According to DFT-r2SCAN, neutral V<sub>Tb</sub> in Tb<sub>2</sub>RuB<sub>6</sub> (No. 55) (at (0.06, 0.13, 0), Wyckoff 4g, in the Tb-rich regime) has a formation energy E<sub>f</sub> of 4.42 eV.

At the DFT-r2SCAN level, neutral Vac<sub>V</sub> in V<sub>8</sub>N (No. 136) (Wyckoff position 8i (0.11, 0.63, 0), V-rich limit) shows a formation energy E<sub>f</sub> of 2.94 eV.